Computed values

Formula & Symmetry & Case & Functional & Calculated min. direct gap [eV] \\
\hline
Pb$_3$STe$_2$ & P$\bar{3}$m1, trigonal & - & HSE03 & 1.029 \\
ordered Ga$_{0.5}$Al$_{0.5}$N & P3m1, trigonal & - & HSE06@PBE & 4.114 \\
ordered In$_{0.6}$Al$_{0.4}$As$_{0.4}$Sb$_{0.6}$ (11$\bar{2}$0) surface & R3m, rhombohedral & 4.4 Å thick film & DFT (PBE) & 1.477 \\
ordered Ge$_{0.4}$Si$_{0.6}$ (100) surface & C2/m, monoclinic & H-terminated 9.8 Å slab & PBE0@PBE & 2.248 \\